Task: estimate the r²SCAN+rVV10 result for Fm-3m CeO2(111) on P-3m1 Pr2O3(0001).
Answer: work of separation W_sep 2.21 J/m^2, minimum atom–atom distance between film and substrate 2.36 Å and interface dipole (ID) 0.755 eV

Q: What does r²SCAN+rVV10 give for PbFI on BiTeCl?
A: The interlayer adhesion energy is 9.07 meV Å⁻² and the interlayer spacing is 3.50 Å.

Task: estimate the r²SCAN+rVV10 with HSE06 band edges result for TiO2(112) (I41/amd) grown on Sb2S3(100).
Answer: band offset VBM(TiO2) − VBM(Sb2S3) -2.62 eV and band offset CBM(TiO2) − CBM(Sb2S3) -0.814 eV

Task: estimate the a dielectric-dependent hybrid with spin–orbit coupling result for NaNbO3/NaSbO3 on CaTiO3(001).
Answer: band offset VBM(NaNbO3) − VBM(NaSbO3) 0.824 eV, computed energy gap of NaNbO3 3.54 eV and computed energy gap of NaSbO3 3.93 eV

Q: What does r2SCAN give for hexagonal W7C3 in #173?
A: The V/N is 12.8 A^3/atom.

Q: What does r²SCAN+rVV10 give for Ru(10-10) grown on LiH(100)?
A: The minimum atom–atom distance between film and substrate is 1.76 Å and the interface dipole (ID) is 2.43 eV.

Task: estimate the r²SCAN+rVV10 result for Fm-3m CdO(100) on P3121 GeO2(10-11).
Answer: minimum atom–atom distance between film and substrate 1.76 Å

Q: What does r²SCAN+rVV10 with HSE06 band edges give for Pnma SrHfO3(010) on P63/mmc InGaO3(11-20)?
A: The band offset VBM(SrHfO3) − VBM(InGaO3) is -0.896 eV and the band offset CBM(SrHfO3) − CBM(InGaO3) is 1.55 eV.

Q: What does r2SCAN give for the (10-11) rhombohedral Ni3InSn surface in #166 (spin-restricted)?
A: The E_vac − EF is 4.38 eV.

Q: What does r2SCAN give for TaMoNiB2 in Imm2?
A: The E_form is -0.65 eV atom⁻¹.

Q: What does HSE06 with r²SCAN's spin-orbit shift give for the MoSTe/MoTeS vdW heterojunction (remark: unreliable, as it has next to no gap)?
A: The computed energy gap of MoTeS is 1.49 eV and the computed energy gap of MoSTe is 1.49 eV.

Q: What does r²SCAN+rVV10 give for Pt(111) grown on WN(10-10), fit 4?
A: The work of separation W_sep is 2.10 J/m^2, the minimum atom–atom distance between film and substrate is 2.06 Å and the contact potential Vc is 0.755 eV.